compound & symmetry & system & theory & remark & result \\
\hline
CuZn₂WO₆ & P1, triclinic & neutral O-site vacancy (VO) (site 5 of 6), 30-atom supercell, referenced to the pure elements & r2SCAN+rVV10 & doubtful: it includes the strain energy of another functional's geometry & formation energy 3.65 eV \\
Cd3Zn2SeTe4 & Imm2 & (010) surface, 8.8 Å film & HISS & - & theoretical minimum direct band gap 2.389 eV \\